Within mBEEF, Ba2 Br1 Sb1 [R-3m, #166] is found to have a CBM effective mass of 0.49 m₀.
Na2N3I [P4/mbm] was studied in r²SCAN, where its CBM effective mass equals 0.56 m₀.
Within MN15-L, Na2LiInI4 [I4/mmm] is found to have a CBM effective mass of 0.28 m₀.
Within AM05, Li1 Pd1 Ti1 Tl1 [F-43m, #216] is found to have a CBM effective mass of 1.75 m₀.
Within HLE17, In2Se5S [P1] is found to have a CBM effective mass of 0.40 m₀.
Within HSE, YSeO [Cmce] (remark: doubtful) is found to have a CBM effective mass of 0.39 m₀.
Within r2SCAN+D3(BJ), Ge1 P1 Te3 [R-3, #148] (remark: doubtful: it relaxed to a cell whose proportions differ from the given one's by over 8%) is found to have a CBM effective mass of 0.33 m₀.
Within HLE16, Cs1 Na2 O6 Rb1 Ti1 Zr1 [Amm2, #38] (remark: doubtful) is found to have a CBM effective mass of 4.78 m₀.